DFT results

1. ordered W₀.₅Mo₀.₅Se₀.₅Te₁.₅ (No. 156), antimony on the selenium site, on 1 of 4 sublattice sites: optB88-vdW calculated max. energy gap near E_F 0.315 eV, calculated occupied-unoccupied gap 0.000 eV
2. ordered PbS₀.₅Te₀.₅ (No. 12): PET-OMAD-S (machine-learned potential) cell volume per atom 29.5 Å³ per atom